Computed values

According to DFT-PBE, Pt3Cu3Al2 [Pn-3m] has a mean atomic volume of 13.8 Å^3/atom.
According to DFT-r2SCAN, Li5Tm3Mg2N6 [C2/m] has a mean atomic volume of 10.9 Å^3/atom.